First-principles data

According to PET-OMat-S (machine-learned potential), a germanium-on-gallium substitution (GeGa) in In2GaTe3 (indium gallium telluride) (P-3m1) (1 out of 4) has a substitution energy of 0.22 eV.